First-principles data

We ran PBEsol on NiCo2Ga3 in P4/mmm and found that its density ρ is 9.191 g cm⁻³, its mean nearest-neighbor separation is 2.468 Å, its a is 2.784 Å, its cell parameter along the c axis is 8.992 Å and its mean Ni-site bond distance (CN = 12) is 2.591 Å.